First-principles data

When a free-standing (11-20) film of 6 cation layers cut from α (corundum, R-3c) Ga2O3 (indexed on a 5.0 × 5.0 × 13.4 Å cell, with 4 H2O taken up on each face per 39 Å² cell) is calculated with PBEsol on r²SCAN+rVV10 geometries (remark: the same calculation in r2SCAN+rVV10 missed its lab check), the surface formation energy (mean of both faces, relative to the crystal and free H2O at 0 K) is -0.6 J m⁻² and the integral adsorption energy per H₂O, starting from the uncovered film (negative for exothermic uptake) is -1.221 eV.
We ran r²SCAN + a Boltzmann size-effect model on VRh₃ (Pm3̄m) ((110) top surface, current in that plane and perpendicular to [001], single crystal with fully diffuse surfaces) (remark: not checked against measurements; its bulk resistivity comes from a calculation that missed its lab check) and found that its 295 K resistivity of a 5 nm-thick film is 17.5 μΩ cm, its 295 K resistivity of a 10 nm-thick film is 14.2 μΩ cm and its 295 K resistivity of a 20 nm-thick film is 12.3 μΩ cm.
We ran HSE06 on r²SCAN geometries on an O atom (bonded to 1 In and 3 Zn; 3.05 Å from the defect) at interstitial H (charge -1; as H on metal; nearest metals Ga at 1.8 Å, Zn at 1.8 Å, Zn at 2.0 Å, Ga at 2.7 Å and In at 3.5 Å) in amorphous InGaZnO₄ quenched at 270 K/ps (remark: such values missed their lab check; a learned potential made the glass; usually not the lowest form at this charge) and found that its NQCC C_Q for ¹⁷O is 2.36 MHz.
When an ordered monolayer of the phosphonic acid C11H26NO3P (R-PO(OH)2 → RPO3H* + ½ H2, R = 11-aminoundecyl) on clean Ru(0001) (4.54 molecules per nm², 2 per cell) is calculated with BEEF-vdW on rev-vdW-DF2 geometries (remark: not checked against measurements), the per-molecule reaction energy ΔE_r (from the uncoated surface and gaseous reactant, ΔE_r < 0 favorable) is -2.16 eV and the work function Φ of the uncoated substrate is 5.23 eV.
When the Br_Ni defect 5.0 Å beneath the Ni/Si-terminated (010) surface of NiSi (axes b < a < c) is calculated with RPBE on rescaled rev-vdW-DF2 geometries (remark: the same calculation in rev-vdW-DF2 missed its lab check on pure metals; metastable, as a structure with a displaced host atom lies lower), the E_sub (Br from HBr(g) − ½ H₂(g), Ni to FM bulk Ni) is 5.95 eV.
We ran LAK ΔSCF on r²SCAN geometries on an O atom (neighbours Zn at 2.01 Å (which has 4 O), In at 2.19 Å (6 O), In at 2.21 Å (6 O), In at 2.23 Å (6 O)) in amorphous oxide with a metal composition of In:Ga:Zn = 2:1:3 (defect-free, quenched sample 1) (remark: not checked against measurements; a learned potential made the glass) and found that its O 1s XPS binding energy shift vs. the mean over O atoms in the defect-free film is -0.13 eV.
We ran LDA on perovskite SrTiO3 ((110) film at +2% biaxial strain, space group Cc) (remark: not checked against measurements; its symmetry isn't settled) and found that its energy of the strained cell relative to the stress-free cell is 46.1 meV per formula unit and its mean in-plane stress (positive for tension) is 6.2 GPa.
When silver interstitial in amorphous WSi₂ (relaxed from the largest voids, mean over sites) is calculated with r²SCAN (remark: a learned potential made the glass), the Bader charge of Ag at its equilibrium site is -0.22 e, the volume of the Bader basin of Ag at its resting site is 16.4 Å³, the m_Ag at the local minimum is 0.0 μB and the shortest Ag–X distance (X = any atom), relaxed geometry is 2.50 Å.
We ran PBE0-D3(BJ) on gaseous [Ga(NEtMe)]2 and found that its Ga-N internuclear separation (center-ligand) is 2.141 Å, its q_IAO of the central Ga is 0.26 e, its q_Bader(Ga), central atom is 0.61 e and its r(M···M) between the two central atoms is 3.259 Å.
When the isolated neutral C–Fe diatomic system (lowest electronic state found, classical scattering by the repulsive part of the potential, by centre-of-mass energy) is calculated with scalar-relativistic r²SCAN (remark: not checked against measurements), the diffusion cross-section Q⁽¹⁾ at E = 100 eV is 1.77 Å², the diffusion cross-section Q⁽¹⁾ at E = 300 eV is 1.05 Å², the diffusion cross-section Q⁽¹⁾ at E = 1000 eV is 0.490 Å² and the diffusion cross-section Q⁽¹⁾ at E = 3000 eV is 0.201 Å².
We ran transition-state theory on RPBE with r²SCAN+rVV10's prefactor on an isolated Cu adatom on Ir(111) under 3% biaxial tensile strain (remark: not checked against measurements) and found that its k_hop per path along the easiest direction (T = 25 °C) is 1.3e+10 s⁻¹ and its k_hop per path along the easiest direction (T = 100 °C) is 3.6e+10 s⁻¹.
We ran PBEsol ΔSCF on HSE06 geometries on an O atom (bonded to 1 H at 0.98 Å, 1 Al at 1.94 Å and 1 Ga at 1.94 Å; bonded to the added H; 0.9 Å into the amorphous InGaZnO4 from the interface) at a Ga vacancy with added 2 H (charge -1; 2.0 Å into the amorphous InGaZnO4 from the interface) in a stack of amorphous Al2O3 on amorphous InGaZnO4 (remark: atoms' shifts narrowly missed their lab check; one small model of the interface; includes a wider rearrangement of the stack; a lower structure may be missing) and found that its ΔBE (O 1s, same atom, with defect minus without) is 0.93 eV, its initial-state term of ΔE_B(O 1s) relative to the same atom in the defect-free model is 0.42 eV and its O 1s ΔBE, final-state part (with defect minus without, same atom) is 0.51 eV.
When the reaction NH* → H* + N* on N/Ti-terminated TiN(100) is calculated with optB88-vdW//rev-vdW-DF2 (remark: not checked against measurements), the reaction energy at infinite separation of the adsorbed species is 1.55 eV.
We ran LC-ωPBE-D3(BJ)/SMD//B3LYP-D4 with no outer waters on the complexation reaction [Ge(OH)₄] + C₂H₄O₃ ⇌ [Ge(C₂H₂O₃)(OH)₂(H₂O)] + H₂O in aqueous medium (ligand, in any protonation state: glycolate) (remark: not checked against measurements, and ωB97M-V/SMD's mean absolute error on binding constants is 8.1 log units) and found that its log10 equilibrium constant (25 °C) is -1.1.
When a vacuum-separated Hf₀.₅Zr₀.₅O₂ (1̄11) slab containing 5 cation layers and constructed from the monoclinic structure (space group P21/c) (Hf and Zr in alternate planes, with 2 × (O replaced by 2 F) on each face per 44 Å² cell) is calculated with one-shot HSE06 on r²SCAN+rVV10 orbitals and geometries (remark: not checked against measurements), the surface formation energy (mean of both faces, relative to the crystal and free HF and H2O at 0 K) is -0.3 J m⁻², the formation energy relative to bulk monoclinic P21/c and gas-phase HF and H₂O at 0 K is -78.6 meV per cation, the formation energy of the F-substituted slab from the clean slab and HF with loss of H₂O, per O replaced by 2 F (negative if favourable) is -1.878 eV and the ionisation energy change ΔIE from the bare film (bulk band-edge reference, two-face average) is 1.50 eV.
We ran r²SCAN on InSb (indium(III) antimonide) (F4̄3m) (in tension along [111], other stresses relaxed) and found that its true tensile stress σ at ε = 15% is 7.94 GPa, its true tensile stress σ at ε = 17.5% is 8.05 GPa, its true tensile stress σ at ε = 18.8% is 7.90 GPa and its true tensile stress σ at ε = 20% is 7.53 GPa.
When the reaction 1/2 Cl2(g) → Cl(surface) on GaAs(110) slab, initially bare, with Cl surface coverage of 13.3 atoms per square nanometre (1.35 nm² cell) is calculated with HSE06//r²SCAN+rVV10 (remark: r2SCAN+rVV10 missed its lab check on metals; a rebuilt layer, which a real surface needn't reach), the average ΔE of reaction over the coverage range from zero to the present coverage is -1.37 eV and the mean reaction energy between 11.8 nm⁻² and this coverage is -0.99 eV.
When the F_O substitution in the W(110)/amorphous SiO₂/W(110) sandwich containing 1.8 extra O per nm² (3.0 Å from the electrode's outer plane at interface 1, at a site bonded to 1 Si + 2 W, 8.8×10¹³ per cm²) is calculated with HSE06 (remark: one site in one model; the defect moves or rebonds away from this site; includes a wider rearrangement of the stack; not checked against measurements), the formation energy at the metal gate Fermi level, chemical potentials from F₂ and O₂ molecules is -0.77 eV.
We ran PBEsol + Landauer transport on O at the Σ19 (331)[1-10] symmetric tilt grain boundary in fcc Cu (interstitial, 0.9 solute atoms per nm²) (remark: the same calculation in r2SCAN missed its lab check on pure metals' clean boundaries; may not be converged) and found that its Δγ_GB (specific resistance change from the clean GB) is 0.106 fΩ m², its RA product is 0.357 fΩ m², its average electron reflection coefficient is 29.3 % and its Landauer conductance per unit area is 0.8186 ×10¹⁵ S/m².
When AgNbO₃ perovskite (stress-free, space group P21/c, pseudocubic axes a ≤ b ≤ c) is calculated with LDA (remark: the same calculation in PBEsol on the r2SCAN+rVV10 structure missed its lab check), the high-frequency dielectric constant along a is 7.77, the electronic dielectric constant ε_∞ along b is 7.77 and the high-frequency dielectric constant along c is 7.38.
We ran B2GP-PLYP-D3(BJ)//ωB97X-D3(BJ) on the gas-phase dissociative electron attachment e⁻ + Si(vinyl)Cl → Si(vinyl)⁻ + Cl (remark: not checked against measurements) and found that its thermochemical threshold at 0 K is 3.47 eV.
When the reaction Hf* + 4 F* + CH3SH(g) → Hf vacancy + HfF3(SCH3)(g) + HF(g) at a top Hf atom (originally bonded to 6 F) on HfF4(100) (1.52 nm² cell) is calculated with rev-vdW-DF2//r²SCAN+rVV10 (remark: r2SCAN+rVV10 missed its lab check on which materials etch), the energy of the overall reaction per atom removed is 3.62 eV.
We ran RPBE ΔSCF on r²SCAN+rVV10 geometries on a Si atom (bonded to N and 3 C; one of 2 alike) of gaseous (bis(trimethylsilyl)amido)diethylindium (InEt2(hmds)) (isolated molecule) (remark: its lab check passed, but lacked some of these elements) and found that its Si 2p3/2 core-electron binding energy (CEBE) relative to vacuum after calibration to a single measured line is 105.36 eV and its silicon 2p3/2 core-electron binding energy shift (ΔCEBE) from Si bonded to 4 H in gaseous SiH₄ is -1.74 eV.
We ran r²SCAN + Boltzmann transport with a constant mean free path on KNb₄O₆ (P4/mmm) (r2SCAN structure) (remark: this method missed its lab check) and found that its 295 K Hall concentration (unsigned, from the mean Hall coefficient) is 3.52 ×10²² cm⁻³ and its Hall mobility μ_H at 295 K per nanometer of mean free path is 0.889 cm2/V·s.
When gaseous C2H5F (name: fluoroethane) is calculated with ωB97M-V//ωB97X-D3(BJ), the H 1s contribution to the hole orbital after ionisation without geometry relaxation is 36 %, the F 2p contribution to the hole orbital after ionisation without geometry relaxation is 33 %, the C 2p contribution to the hole orbital after ionisation without geometry relaxation is 29 % and the rms radius of the hole orbital for vertical ionization is 1.5 Å.
We ran HSE06+D3(BJ) on interstitial hydrogen near the interface between amorphous HfO₂ and monolayer MoS₂ (4.3 Å into the amorphous HfO2 from interface 1, bonded to 1 Hf + 1 O at charge +1, bonded to 2 Hf at charge -1) (remark: one site in one model; its depth differs with its charge) and found that its net magnetic moment (spin only) in charge state -1 is 0.00 μB, its shortest bond distance from the H atom, to a neighbouring Hf, charge state -1 is 1.888 Å and its intrinsic atomic orbital (IAO) partial charge of H in charge state -1 is -0.33 e.
When a barium dopant on a tungsten site in 2H-tungsten disulphide (P6₃/mmc) is calculated with G₀W₀@r²SCAN + r²SCAN+rVV10 relaxation energies (remark: not converged with the cell's size; not checked against measurements), the (0/−) level relative to the valence band maximum is 0.35 eV.
We ran r²SCAN+rVV10 on the reaction Y* + 3 F* + pyridine(g) → Y vacancy + YF3(py)(g) (py = pyridine) at a top Y atom (originally bonded to 8 F) on YF3(010) (1.66 nm² cell) (remark: not checked against measurements) and found that its energy of the overall reaction per atom removed is 5.09 eV.
We ran ωB97X-D3(BJ) on gaseous GeF2 (name: difluorogermylene) and found that its Hirshfeld charge of the germanium atom is 0.51 e and its Hirshfeld charge per F atom is -0.26 e.
When the gas-phase ion-pair formation e⁻ + EtCHO → C2H5⁺ + HCO⁻ + e⁻ (parent molecule: propanal) is calculated with r²SCAN-D4//ωB97X-D3(BJ) (remark: not checked against measurements), the thermochemical threshold at 0 K is 11.33 eV.
When the isolated neutral Sb–Ir diatomic system (lowest electronic state found, relative to the separate atoms) is calculated with scalar-relativistic MP2 (remark: not checked against measurements; lacks spin-orbit coupling, which matters here), the interatomic potential at 1.1 Å is 201.6 eV, the interatomic potential at 1.2 Å is 129.8 eV, the interatomic potential at 1.3 Å is 83.33 eV, the interatomic potential at 1.4 Å is 51.95 eV, the interatomic potential at 1.5 Å is 31.08 eV and the interatomic potential at 1.6 Å is 17.50 eV.
We ran HSE06 on r²SCAN geometries on an In atom (neighbours O at 2.08, 2.09, 2.13, 2.27 and 2.33 Å; nearest metal Zn at 2.93 Å; 2.43 Å from the defect) at an O vacancy (charge +1; the missing O was bonded to 3 In and 1 Ga; nearest metals Ga at 1.8 Å, In at 2.4 Å, In at 2.4 Å, In at 2.5 Å and Ga at 3.6 Å) in amorphous oxide with a metal composition of In:Ga:Zn = 2:1:2 (remark: not checked against measurements; a learned potential made the glass; this method's Ga and In couplings were 30 to 70% too small in two measured radicals; the isotropic part lacks core polarization; this form is never the stable one in HSE06) and found that its A_iso(¹¹⁵In) is 54.5 MHz, its smallest-magnitude eigenvalue of the In-115 hyperfine matrix is 46.5 MHz, its intermediate-magnitude principal value of the ¹¹⁵In hyperfine tensor is 47.7 MHz and its largest-magnitude principal value of the ¹¹⁵In hyperfine tensor is 69.2 MHz.